Calculated properties

## aluminum-doped GeO<sub>2</sub> with a dopant concentration of 10^15 cm⁻³, annealed at 950 °C after growth at 950 °C, an anion share of 1 and a hydrogen partial pressure of 10^0 bar
VASP (PBEsol) results
remark: hydrogen from H2 or its compound with the anion, whichever gives it the lower chemical potential; an upper limit
log10 of the compensating charge per cm³: 12

## CuI–CuBr alloy (20% CuBr) doped with Li to 10^16.5 cm⁻³ and grown at 240 °C at anion share 0.81
HSE (33% exact exchange) defect energies in mass action results
remark: an upper limit
log10 of the compensating charge per cm³: 12

## MoTe<sub>2</sub> with 10^19.8 niobium dopant atoms per cubic centimetre, synthesized at 550 °C with the anion share set to 0.7
HSE06 defect energies with mass action results
remark: an upper limit
log10 of the compensating charge per cm³: 12

## ZnTe with 10^16.7 copper dopant atoms per cubic centimetre, synthesized at 700 °C with the anion share set to 0.75
Our DFT code (r2SCAN) results
remark: an upper limit
log10 of the compensating charge per cm³: 12

## CuGaO<sub>2</sub>:Li ([Li] = 10^20.7 cm⁻³, growth temperature 1100 °C, anion share 0.75, Cu share 1)
VASP (PBEsol with hybrid band edges) results
log10 of the compensating charge per cm³: 19.65

## 4H-SiC sample with 10^17.7 aluminum impurity atoms per cubic centimeter, grown at an anion share of 0.5 and a temperature of 1400 °C
Our DFT code (r2SCAN) results
remark: an upper limit
log10 of the compensating charge per cm³: 12

## GaSb with 10^18.1 beryllium dopant atoms per cubic centimetre, synthesized at 520 °C with the anion share set to 0.5
Our DFT code (r2SCAN) results
remark: an upper limit
log10 of the compensating charge per cm³: 12

## Ge, doped with 10^19.95 cm⁻³ Ga, grown at 650 °C
HSE (25% exact exchange in Si, 33% in Ge) defect energies with mass action results
remark: an upper limit
log10 of the compensating charge per cm³: 12